Computed values

compound & method & remark & result \\
\hline
loss of one O atom from adsorbed CO$_{2}$ to the Ru(10$\bar{1}$1) surface, leaving CO* and O* & harmonic transition-state theory on rev-vdW-DF2 & this method missed its lab check on barriers & lg(k$_{fwd}$/s⁻¹) at 200 °C 11.3; lg(k$_{fwd}$/s⁻¹) at 300 °C 11.7; lg(k$_{fwd}$/s⁻¹) at 400 °C 12.1; log10 of the reverse rate coefficient in s⁻¹ per surface site at 300 °C, for unit coverages of the reacting species -0.5; log10 of the fraction of gas-phase collisions with the surface that lead to reaction at 300 °C 0.0 \\
the reaction SiH* → H* + Si* on Mo(111) & harmonic transition-state theory on r²SCAN+rVV10//rev-vdW-DF2 & the same calculation in rev-vdW-DF2 missed its lab check on barriers & lg(k$_{fwd}$/s⁻¹) at 200 °C 11.8; lg(k$_{fwd}$/s⁻¹) at 300 °C 12.1; lg(k$_{fwd}$/s⁻¹) at 400 °C 12.2; log10 of the reverse rate coefficient in s⁻¹ per surface site at 300 °C, for unit coverages of the reacting species 7.4 \\